Computed values

| Compound | Symmetry | System | Theory | Remark | Result |
|---|---|---|---|---|---|
| sapphire (Al2O3) | - | Y-for-Al substitution neighboring an Y-for-Al substitution (Y(Al)–Y(Al)), charge -1, spin 1/2, about C1 symmetry, nucleus: O with 2 Al at 1.79 to 1.94 Å and 2 Y at 2.08 to 2.18 Å, 2.08 Å from the atom with the most spin | DD-PBE0 on HSE06 geometries | - | isotropic ¹⁷O hyperfine coupling a -0.65 MHz; axial ¹⁷O hyperfine coupling b (A∥ = a + 2b) -3.89 MHz; quadrupole coupling eQVzz/h of ¹⁷O -4.47 MHz; net spin on the atom (in its Voronoi cell) 0.065 electrons |
| rhombohedral lanthanum aluminium oxide | R3̄c, no. 167 | Bi on the Al site, Δμi = 0 for all elements, relative to the elemental phases | rev-vdW-DF2 with HSE06 band edges | not checked against measurements | formation energy with Fermi level in mid gap 9.69 eV; most stable charge with Fermi level in mid gap 1 e |
| gas-phase ligand exchange Hf(N(CH3)2)3Cp + AlCl3 → Hf(N(CH3)2)3Cl + AlCpCl2 | - | - | PW6B95-D3(BJ)//ωB97X-D3(BJ) | not checked against measurements; the saddle lies below the separated products | activation enthalpy at 298 K (from separated reactants, singlet path) -79.7 kJ/mol |
| ferroelectric orthorhombic HfO2 | - | C-for-O substitution neighboring a vacancy on the O sublattice (C(O)–V(O)), charge +3, spin 1/2, on the O site with 3 Hf at a mean 2.10 Å and the O site with 4 Hf at a mean 2.18 Å, about C1 symmetry, nucleus: Hf with 5 O at 2.05 to 2.13 Å and 1 C at 2.20 Å, 2.2 Å from the atom with the most spin | PBEsol on HSE06 geometries | the electron may be partly the host's own | net spin on the atom (in its Voronoi cell) 0.064 electrons |